Compound; Space group; Theory; Result
TaPd2; #71; DFT (r2SCAN); "density 14.03 g/cm3; energy above the lowest-energy combination of other phases -11 meV per atom; cohesive energy per atom 5.84 eV per atom; density of states at the Fermi energy 0.57 per eV per atom"
CsAu4InS4; #114; r2SCAN+rVV10; "density 6.85 g/cm3; cohesive energy per atom 3.56 eV per atom"